Computed values

amorphous Al2O3 with 7.2×10¹⁴ OH/cm², WF6 adsorbed on a full inhibitor layer of (dimethylamino)trimethylsilane (bound by SiMe3(NMe2) + H* → SiC3H9* + C2H7N; 2.7 per nm²), cell footprint 1.11 nm² | transition-state theory on HSE06-D3(BJ)//r²SCAN+rVV10 (remark: not checked against measurements; one patch of a glass that a learned potential made; the slab has a lower form; with estimated vibrations) | Arrhenius parameter Ea of molecular desorption at 400 °C 0.31 eV | log10 of the first-order rate constant for molecular desorption in s⁻¹ at 250 °C 12.4 | log10 of the first-order rate constant for molecular desorption in s⁻¹ at 400 °C 13.1
clean (100)-oriented TiN surface, MoCl5 adsorbed on a full inhibitor layer of benzaldehyde (bound by benzaldehyde → benzaldehyde*; 2.2 per nm²), cell footprint 1.78 nm² | transition-state theory on optB88-vdW//r²SCAN+rVV10 (remark: not checked against measurements; with estimated vibrations) | Arrhenius parameter Ea of molecular desorption at 400 °C 3.74 eV | log10 of the first-order rate constant for molecular desorption in s⁻¹ at 250 °C -16.8 | log10 of the first-order rate constant for molecular desorption in s⁻¹ at 400 °C -8.7 | log10 of the first-order rate constant for molecular desorption in s⁻¹ at 550 °C -3.6
bare WC(0001), W-terminated, tetrakis(ethylmethylamido)hafnium adsorbed, cell footprint 0.88 nm² | transition-state theory on optB88-vdW//r²SCAN+rVV10 (remark: not checked against measurements; a lower, reacted state exists; crowded by its periodic images) | Arrhenius parameter Ea of molecular desorption at 250 °C 3.64 eV | log10 of the first-order rate constant for molecular desorption in s⁻¹ at 150 °C -19.1 | log10 of the first-order rate constant for molecular desorption in s⁻¹ at 250 °C -10.8 | log10 of the first-order rate constant for molecular desorption in s⁻¹ at 350 °C -5.2 | log10 of the first-order rate constant for molecular desorption in s⁻¹ at 450 °C -1.2
clean Rh(111), MoCl5 adsorbed on a full inhibitor layer of (dimethylamino)trimethylsilane (bound by SiMe3(NMe2) → SiC5H14N* + ½ H2; 2.0 per nm²), less one molecule per cell,, cell footprint 0.99 nm² | transition-state theory on r²SCAN+rVV10 (remark: not checked against measurements; r2SCAN+rVV10's magnetism here may be an artefact; with estimated vibrations) | Arrhenius parameter Ea of molecular desorption at 400 °C 4.40 eV | log10 A (s⁻¹), molecular desorption, 400 °C 18.4 | log10 of the first-order rate constant for molecular desorption in s⁻¹ at 250 °C -24.0 | log10 of the first-order rate constant for molecular desorption in s⁻¹ at 400 °C -14.5 | log10 of the first-order rate constant for molecular desorption in s⁻¹ at 550 °C -8.5